Computed values

amorphous InGaZnO4, O atom (bonded to 3 In and 1 Zn; 3.03 Å from the defect) at an O vacancy (charge +2; the missing O was bonded to 1 In, 1 Ga and 2 Zn; nearest metals Zn at 2.2 Å, Zn at 2.4 Å, In at 2.4 Å, Ga at 3.0 Å and In at 3.6 Å)
functional: r2SCAN meta-GGA
remark: such values missed their lab check; a learned potential made the glass; includes a lasting rearrangement of the glass; the sign means little, as η is near 1
¹⁷O quadrupole coupling constant (C_Q): -1.14 MHz
electric field gradient asymmetry parameter: 0.98